VPt2Pd6 (Fmmm), Cu substituting for Pt, 1 in 6 / DFT-r2SCAN / DOS within ~0.4 eV of E$_{F}$: 0.926 states/eV per atom
monoclinic Co$_{3}$In$_{2}$O$_{8}$ (C2/m) / OFR2 / DOS within ~0.4 eV of E$_{F}$: 0.541 states/eV per atom / spin polarization near the Fermi level: -36.80 % / largest on-site spin moment: 0.326 μB
tetragonal CaIr$_{2}$Si (I4$_{1}$/amd) / r2SCAN+SOC / DOS within ~0.4 eV of E$_{F}$: 0.434 states/eV per atom
rhombohedral Pd$_{3}$S$_{8}$ (R$\bar{3}$), substitutional P on the S site (4-fold site), 1 of 24 replaced / DFT (LDA) / DOS within ~0.4 eV of E$_{F}$: 0.482 states/eV per atom
monoclinic Ti$_{2}$PdSi$_{2}$ (C2/m), neutral Si-on-Pd antisite defect, 30-atom simulation cell / BEEF-vdW / DOS within ~0.4 eV of E$_{F}$: 0.602 states/eV per atom
orthorhombic FePtPdNi$_{5}$ (Amm2), substitutional Zn on the Pt site, 1 of 4 replaced / optPBE-vdW / DOS within ~0.4 eV of E$_{F}$: 1.142 states/eV per atom / net spin magnetization integrated over the cell: 24.58 μB / largest on-site spin moment: 2.932 μB
orthorhombic Y$_{2}$AuIn$_{8}$ (Cmmm) / DFT-HSE06 / DOS within ~0.4 eV of E$_{F}$: 0.343 states/eV per atom
cubic PdSe$_{2}$ (Pa$\bar{3}$), substitutional Cd on the Pd site, 1 of 8 replaced / r2SCAN+SOC / DOS within ~0.4 eV of E$_{F}$: 0.525 states/eV per atom
MnAl (Pm-3m) / r2SCAN-L / DOS within ~0.4 eV of E$_{F}$: 0.750 states/eV per atom / spin polarization near the Fermi level: -23.97 % / largest on-site spin moment: 2.964 μB [lab value: MnAl (τ, P4/mmm): ordered moment = 1.94 μB (for Mn)]
4H-Ag, substitutional Sn impurity (site 1 of 2), 1 of 36 replaced / DFT (LDA) (remark: doubtful) / DOS within ~0.4 eV of E$_{F}$: 0.261 states/eV per atom
MgRhSi2 (Cmcm), neutral N interstitial, 32-atom cell / TM / DOS within ~0.4 eV of E$_{F}$: 0.264 states/eV per atom
monoclinic Zr$_{8}$NO$_{3}$ (C2/m), neutral interstitial C, 36-atom simulation cell / rMS-RPBEl / DOS within ~0.4 eV of E$_{F}$: 0.413 states/eV per atom
D022 TiAl3 (I4/mmm), W substituting for Ti, 1 in 9 / r2SCAN+SOC / DOS within ~0.4 eV of E$_{F}$: 0.373 states/eV per atom
orthorhombic NiAg$_{11}$Sn$_{4}$ (Pmm2), substitutional Au on the Ag site (site 1 of 7), 1 of 22 replaced / DFT-HSE06 / DOS within ~0.4 eV of E$_{F}$: 0.271 states/eV per atom
tetragonal BaPt$_{4}$In$_{6}$ (I$\bar{4}$2m) / DFT-r2SCAN / DOS within ~0.4 eV of E$_{F}$: 0.337 states/eV per atom
monoclinic La$_{3}$Al$_{4}$Ge$_{2}$ (C2/m) / r2SCAN+SOC / DOS within ~0.4 eV of E$_{F}$: 0.353 states/eV per atom
rhombohedral Ag$_{4}$GeSb$_{3}$Te$_{8}$ (R$\bar{3}$m), neutral Ag-site vacancy (site 2 of 2), 32-atom simulation cell / HISS / DOS within ~0.4 eV of E$_{F}$: 0.280 states/eV per atom
rhombohedral Ni$_{3}$InSnSe$_{2}$ (R$\bar{3}$m) / DFT-r2SCAN / DOS within ~0.4 eV of E$_{F}$: 0.487 states/eV per atom
hexagonal Y$_{3}$InO (P6$_{3}$/mmc) / HLE17 / DOS within ~0.4 eV of E$_{F}$: 0.859 states/eV per atom
tetragonal SrAg$_{6}$As$_{2}$ (P4/mmm) / DFT-r2SCAN / DOS within ~0.4 eV of E$_{F}$: 0.294 states/eV per atom
CaLaPd5As2 (P4/mmm), neutral Pd interstitial, 36-atom cell / DFT-HSE06 / DOS within ~0.4 eV of E$_{F}$: 0.270 states/eV per atom
ScZn2Ga (P4/mmm), In substituting for Ga, 1 in 8 / DFT (LDA) / DOS within ~0.4 eV of E$_{F}$: 0.560 states/eV per atom
rhombohedral LiBa$_{5}$Nb$_{4}$O$_{15}$ (R$\bar{3}$m), neutral Nb-site vacancy (6-fold site), 25-atom simulation cell / HISS / DOS within ~0.4 eV of E$_{F}$: 0.634 states/eV per atom
Ti4Ta3NbC8 (P-1), S substituting for C (site 4 of 4), 1 in 16 / DFT-HSE06 / DOS within ~0.4 eV of E$_{F}$: 0.261 states/eV per atom